Simulation summary

N2 adsorbed on Cl-precovered Mo(110) with 8.9 Cl atoms per nm², cell cross-section 1.12 nm^2 | r²SCAN+rVV10//rev-vdW-DF2 (remark: the same calculation in rev-vdW-DF2 missed its lab check on clean surfaces; it binds differently on the clean surface) | coverage-induced change in adsorption energy from the clean surface (positive if weaker): 1.67 eV
substitutional Ni on the Pt site adjacent to a Se vacancy in freestanding single-layer 1T-PtSe2 | dielectric-dependent range-separated hybrid r²SCAN | charge state with the lowest formation energy at midgap E_F: 0.00 e | upper limit of the stable charge-state range: 1 e | minimum stable defect charge q_min: -1 e
clean AlN(10-10) slab, C atom (in C9H17HfN2; bonded to H, 2 C and Hf; one of 5 alike) of reacted HfCp(NMe2)3 (split into C9H17HfN2 (on Al and N) and C2H6N (on Al)), adsorption density 0.59 nm⁻² | HSE06 ΔSCF on r²SCAN+rVV10 geometries (remark: not checked against measurements; other products may be lower) | C 1s core-level shift with respect to C bound to H, 2 C and Hf in gas-phase CpHf(NMe2)3: 0.12 eV
amorphous In2O3, In atom (neighbours O at 2.16, 2.20, 2.20, 2.20 and 2.21 Å; H at 1.90 Å; nearest metal In at 3.10 Å; 1.9 Å from the defect) at an O vacancy holding one H (charge +1; as H on metal; the missing O was bonded to 4 In; nearest metals In at 2.0 Å, In at 2.1 Å, In at 2.2 Å, In at 2.9 Å and In at 3.5 Å) | LAK ΔSCF on r²SCAN geometries (remark: not checked against measurements; a learned potential made the glass; without the cell's charged background, about 0.2 eV higher per unit of positive charge) | E_B(In 3d) − ⟨E_B(In 3d, defect-free film)⟩: 0.14 eV
clean GaN(10-10) surface after uptake of 6.1 H atoms/nm², 0.99 nm^2 surface supercell | r²SCAN+rVV10 | q_Ga from Bader analysis before modification, averaged over surface Ga that will bond to 1 added H: 1.55 e | mean net atomic charge (Bader) after modification, surface Ga with 1 added H neighbors: 1.52 e | average backbond length to N before the modification for surface Ga bound to 1 of the added H (intact backbonds only): 1.867 Å | ⟨d(Ga–N)⟩ of the intact back bonds after modification for surface Ga bonded to 1 of the added H atoms: 1.966 Å
amorphous indium gallium zinc oxide with an atomic ratio of In:Ga:Zn = 3:1:1, mean spectrum of 8 random O atoms, pristine, quenched model 8, 1 eV broadening, energies calibrated against the measured ZnO peak | r²SCAN with half a core hole (remark: not checked against measurements; a learned potential made the glass) | O K-edge absorption cross section at the 1st of 2 peaks: 0.92 Mb | O K-edge absorption cross section at the 2nd of 2 peaks: 0.91 Mb
4H-SiC(000-1) slab whose top C atoms each carry one H, after adsorbing 24.4 O per nm², reaction H2O(g) → O(surface) + H2(g), 0.98 nm^2 surface supercell | r²SCAN+rVV10 (remark: this method missed its lab check on metals; a rebuilt layer, which a real surface needn't reach; on the hexagonally stacked one of this polytype's two terraces) | mean energy change of the reaction on going from zero to this coverage: -0.66 eV
interstitial O near the interface of amorphous HfO2 on monolayer MoS2, 0.1 Å into the monolayer MoS2 from interface 2, bonded to 3 Hf at charge +2, bonded to 3 Hf at charge -2 | r²SCAN+rVV10 (remark: one site in one model; includes a wider rearrangement of the stack; the defect moves or rebonds away from this site; its depth differs with its charge; the same calculation in HSE06 missed its lab check) | effective correlation energy U for defect charge q = -1: -1.48 eV
Zn2SnO4 (P4122) with 1.56% of the O atoms replaced by F (7.7×10²⁰ cm⁻³), neutral dopants in a periodic cell, adjacent to 3 Zn and 1 Sn, pure-host r2SCAN lattice, point group 1 at the site, spin-orbit coupling excluded | LAK on r²SCAN geometries (remark: not checked against measurements; another form is close in energy, and other methods may prefer it) | cell volume times rms matrix element of the dopant potential between conduction states separated by 0.63 Å⁻¹ and lying 1.11 eV from the band edge: 59 eV Å³
monoclinic InGaZnO4 (P2/m, monoclinic), pair made of a gallium vacancy defect and aluminum at the gallium position, cation-ordered structure, total magnetic moment 1 μB for q = -2 and 0 μB for q = -3, metastable configuration at q = -3 | r²SCAN (remark: the carrier changes its orbital on the way; such barriers missed their lab check, and real ones can be far lower) | ΔE_b for electron capture, q = -2 (classical, from potential energy curves along the configuration coordinate): 0.00 eV
amorphous In-Ga oxide (In:Ga = 3:1), O atom (bonded to 3 In and 1 Ga at 1.94 to 2.38 Å), defect-free, quenched sample 5 | LAK on r²SCAN geometries (remark: such values missed their lab check; a learned potential made the glass) | ¹⁷O C_Q: -1.90 MHz
diamond-cubic Ge (Fd-3m), B on Ge's site next to interstitial F, at the measured lattice, charge 0, Cs symmetry, local vibrational mode: the highest of 4, mainly a stretch of F-B | HSE | harmonic mode frequency ω (64-site supercell, Brillouin zone sampled at one point): 742 cm-1
CO2 adsorbed on bare rutile SnO2(110), coverage 0.78 per nm², intact | ωB97M-V//r²SCAN+rVV10 (remark: depends on the slab's thickness) | electronic adsorption energy ΔE_ads, exothermic negative: -0.83 eV
SiF2 adsorbed on Pt(111) | r²SCAN+rVV10//rev-vdW-DF2 (remark: the same calculation in rev-vdW-DF2 missed its lab check) | adsorbate binding energy (negative = attractive): -3.97 eV | formation energy relative to HF(g), SiH4(g) and H2(g): -4.83 eV
cubic ordered Mg0.125Zn0.875Se (F-43m, cubic), tantalum at the magnesium position, alloy with an ordered atomic arrangement | DD-RSH-CAM | d_min(Ta–Se), q = 0: 2.49 Å | off-centre displacement of the Ta atom at charge 0: 0.38 Å
SiHCl3* → SiCl3* + H* on Ru/Si-terminated RuSi(110) (CsCl-type) with 14.4 Si per nm² already adsorbed, cell cross-section 0.97 nm^2 | r²SCAN+rVV10//rev-vdW-DF2 (remark: the same calculation in rev-vdW-DF2 missed its lab check on clean surfaces' barriers; the surface itself rearranges) | E_a of the reverse step, with the products adsorbed apart as the reference: 1.36 eV
F-43m AlAs host with germanium incorporated at 1.56% of the aluminum lattice positions (3.4×10²⁰ cm⁻³), periodically doped with neutral impurities, r2SCAN cell parameters from before doping, excluding SOC | r²SCAN (remark: not checked against measurements) | theoretical average energy above E_v of the dopant-induced gap band in the majority-spin channel: 1.67 eV | theoretical in-gap impurity band minimum above the VBM (majority spin): 1.39 eV | theoretical highest energy of the dopant-induced gap band in the majority spin channel with respect to the VBM: 1.75 eV | fractional occupancy f of the majority-spin impurity band within the gap: 79 % | Ge contribution to the majority-spin impurity band in the band gap: 30 % | weight of the majority-spin in-gap impurity band on the neighbors of Ge: 43 %
the reaction O3* → O2* + O* on Rh(211) precovered with 2.8 CH2CHCH2 per nm², 1.07 nm² cell | r²SCAN+rVV10//rev-vdW-DF2 (remark: the same calculation in rev-vdW-DF2 missed its lab check on clean surfaces' barriers; an adsorbed state may be short-lived; it may split as it lands; the layer rearranges into a higher form than its reference, and a lower one may exist; no saddle, as the path falls straight to the products; the slab's lower magnetic state isn't used; the top lies below the separated reactants or products) | barrier along the proposed path, relative to the adsorbed reactant: -0.04 eV
MoO2I2(g) + CH3CH(CH3)OH(g) → MoO2(CH3CH(CH3)O)I(g) + HI(g) | transition-state theory with Eckart tunneling on r²SCAN-D4//ωB97X-D3(BJ) (remark: the same calculation in ωB97M-V missed its lab check on rates) | log10 of the high-pressure-limit rate constant (cm³ molecule⁻¹ s⁻¹) at 100 °C: -18.4 | log10 of the high-pressure-limit rate constant (cm³ molecule⁻¹ s⁻¹) at 200 °C: -17.9 | log10 of the high-pressure-limit rate constant (cm³ molecule⁻¹ s⁻¹) at 300 °C: -17.5 | log10 of the high-pressure-limit rate constant (cm³ molecule⁻¹ s⁻¹) at 400 °C: -17.2
hydroxylated α-Al2O3(0001), with 15.3 bridging OH per nm², ordered monolayer of the silanetriol C11H24O3Si (O-H* + R-Si(OH)3 → O-Si(OH)2R* + H2O, R = undec-10-enyl), 5.11 molecules per nm², 1 per cell | optB88-vdW on rev-vdW-DF2 geometries (remark: this kind of calculation missed its lab check; such changes were mostly too negative; the silanes aren't cross-linked) | work function shift relative to the uncoated surface, from the vacuum potential step in the absence of band bending: 1.41 eV
hexagonal La2O3 (P-3m1, trigonal), pair made of interstitial oxygen and yttrium at the lanthanum position, charge -1, spin 1/2, about Cs symmetry, nucleus: La with 7 O at 2.38 to 2.84 Å, 3.55 Å from the atom with the most spin, mean of 2 alike | PBEsol on HSE06 geometries (remark: this charge is never the stable one) | Voronoi spin population of the atom: -0.001 electrons
clean (0001) face of β-Si3N4, reaction WF5* → WF4* + F* (further dissociation; following WF6 → WF5* + F*; the grafted W is bonded to three N of the surface), periodic surface cell, 1.50 nm² | r²SCAN+rVV10 (remark: the starting surface has a lower form) | F-Si bond length of the newly formed bond in the product: 1.58 Å
amorphous indium gallium zinc oxide with an atomic ratio of In:Ga:Zn = 2:1:1, O atom (bonded to 2 In and 2 Zn; 3.47 Å from the defect) at an O vacancy holding two H (charge 0; as two H on metals; the missing O was bonded to 3 In; nearest metals In at 1.9 Å, In at 2.1 Å, In at 2.3 Å, In at 3.1 Å and Ga at 3.4 Å) | LAK on r²SCAN geometries (remark: such values missed their lab check; a learned potential made the glass) | ¹⁷O C_Q: -0.71 MHz
pristine rutile TiO2(110), surface Ti atom (bonded to 5 O, and to Cl of the adsorbate; 1.3 Å below the adsorbate-free surface's top heavy atom; one of 2 alike) beside the adsorbed product of the step Si2Cl6 → SiCl3* + SiCl3* (SiCl3 = trichlorosilyl), adsorption density 0.87 nm⁻² | HSE06 ΔSCF on r²SCAN+rVV10 geometries (remark: its lab check passed, but had no case like this; the product may have lower forms; less sure, as electrons probably drifted into a level that the hole pulls down; less sure for a transition metal in a compound) | Ti 2p3/2 chemical shift referenced to the substrate's own Ti 2p3/2 line: -0.15 eV
ZnO (P63mc) with Ti on 1.39% of the Zn sites (5.9×10²⁰ cm⁻³), periodic array of neutral dopants, at the undoped r2SCAN lattice, no spin-orbit coupling | TASK on r²SCAN geometries (remark: the same calculation in HSE06 missed its lab check) | conductivity effective mass along c (pristine host, rigid-band model, same electron density): 0.447 m₀ | free-carrier optical mass for light polarized perpendicular to c (rigid-band host, equal electron concentration): 0.467 m₀
amorphous In-Ga oxide (In:Ga = 1:5), O atom (neighbours Ga at 1.86 Å (which has 4 O), Ga at 1.92 Å (5 O), In at 2.05 Å (5 O)), defect-free, quenched sample 1, 1 eV broadening, energy scale calibrated to ZnO's measured peak | r²SCAN with half a core hole (remark: such values missed their lab check; a learned potential made the glass) | rising-edge energy at 0.25 Mb in the O K-edge absorption spectrum: 532.04 eV | centre of gravity of the oxygen K-edge X-ray absorption spectrum over 528–548 eV: 539.32 eV | photon energy of the 1st of 2 absorption maxima at the oxygen K edge: 533.3 eV | O K-edge absorption peak energy (2nd of 2 peaks): 538.0 eV
monoclinic HfO2, pair made of interstitial oxygen and titanium at the hafnium position, charge +1, spin 1/2, about C1 symmetry, nucleus: O with 1 O at 1.36 Å, 1 Ti at 2.10 Å and 2 Hf at 2.35 to 2.37 Å, 1.36 Å from the atom with the most spin | r²SCAN on HSE06 geometries | ¹⁷O NQCC: -14.9 MHz | Voronoi spin population of the atom: 0.196 electrons
zinc-blende InP (F-43m), interstitial Ga, in the lowest form on its migration path | r²SCAN (remark: this method missed its lab check) | one third of the trace of the isotropic elastic dipole tensor, Tr(P)/3, in the +1 charge state with the Fermi energy at the valence-band edge (positive if the defect expands the lattice): 9.2 eV
slab of GaN with Si3N4-covered polar faces, Si atom (bonded to 3 N at 1.73 to 1.77 Å and 1 Si at 2.38 Å; 1.4 Å from the defect's centre; 5.7 Å into the amorphous Si3N4 from the interface at the N face (000-1) of GaN) at an N vacancy (charge +1; 5.3 Å into the amorphous Si3N4 from the interface at the N face (000-1) of GaN) in a stack | HSE06 ΔSCF (remark: atoms' shifts narrowly missed their lab check; one small model of the interface; includes a wider rearrangement of the stack; atoms move off their sites; a bond of the stack has broken; the frozen core made Si's shifts 12% too large in test molecules) | ΔE_B(Si 2p) relative to the same atom in the defect-free system: -0.33 eV
gallium zinc oxide (amorphous, 5 Ga per 1 Zn), Ga atom (bonded to 5 O; 2.10 Å from the defect) at an O vacancy (charge 0; the missing O was bonded to 3 Ga; nearest metals Ga at 1.6 Å, Ga at 1.7 Å, Ga at 2.1 Å, Zn at 2.8 Å and Ga at 3.0 Å) | HSE06 on r²SCAN geometries (remark: such values missed their lab check; a learned potential made the glass) | NQCC C_Q for Ga-71: 9.9 MHz
the aqueous cleavage of the Si-C bond of SiF3-CH2NH2 (a cluster model of a low-k film, as made or after a plasma) by HF, 3 further explicit waters, etchant at 1 mol/L, associative path | ωB97M-V/SMD//B3LYP-D4 (remark: this method missed its lab check) | E_elec(RC) rel. to isolated reactants: -56.9 kJ/mol | ΔE_elec of TS1 (Si–O formation, H transfer) vs. separated reactants: -42.7 kJ/mol | ΔE_el (separated reactants → INT1 adduct): -119.1 kJ/mol | electronic energy of the second transition state relative to the separated reactants (Si-F forms and 3 H transfers): -82.1 kJ/mol | ΔE_el(separated reactants → adduct IM2): -136.9 kJ/mol | electronic energy of the third transition state (Si–C bond breaking with hydrogen transfer) with respect to the isolated reactants: -16.1 kJ/mol
freestanding ZrO2 membrane with (101) faces and 6 cation layers, derived from the tetragonal P42/nmc polymorph, indexed on a 3.6 × 3.6 × 5.2 Å cell, with 2 H2O taken up on each face, doped with 2 Al for Zr and 1 O vacancy per 45 Å² cell, dopants in the outermost cation layer | r²SCAN+rVV10 (remark: not checked against measurements; includes a lasting rearrangement of the host) | layer-resolved mean bond-vector change on doping, cation layer 1 from the dopant side: 0.87 Å | layer-resolved mean bond-vector change on doping, cation layer 2 from the dopant side: 0.22 Å | layer-resolved mean bond-vector change on doping, cation layer 3 from the dopant side: 0.06 Å | layer-resolved mean bond-vector change on doping, cation layer 4 from the dopant side: 0.02 Å | layer-resolved mean bond-vector change on doping, cation layer 5 from the dopant side: 0.01 Å | layer-resolved mean bond-vector change on doping, cation layer 6 from the dopant side: 0.01 Å